DFT results

We ran LDA on Au1 Ga1 O2 (P4mm, no. 99) (remark: doubtful: it includes the strain energy of another functional's geometry) and found that its formation energy from the elements is -0.45 eV/atom.